Simulation summary

Task: estimate the HSE06 result for FeGa2S4 [P-42m] (remark: not the ground state).
Answer: min. optical phonon freq. at Γ (imag. as negative) 102.4 1/cm

Task: estimate the PET-OMat-S (machine-learned potential) result for CsOsF₆ [R-3] (-3% strain applied along the [1-100] axis).
Answer: min. optical phonon freq. at Γ (imag. as negative) 48.63 1/cm

Q: What does PBEsol give for ordered AlP₀.₅Sb₀.₅ [Pmc2₁] (-0.5% (001) biaxial strain)?
A: The min. optical phonon freq. at Γ (imag. as negative) is 49.19 1/cm, the average lattice thermal conductivity at 300 K is 24.04 W m⁻¹ K⁻¹ and the isotopically pure lattice thermal conductivity κ_pure at 300 K, averaged over x, y and z is 24.34 W m⁻¹ K⁻¹.

Task: estimate the PBEsol result for La₂SSeH₂ [P-3m1].
Answer: min. optical phonon freq. at Γ (imag. as negative) 99.23 1/cm, ⟨ε∞⟩ 8.101, n∞ (orientational average) 2.846 and birefringence (ne − no) -0.053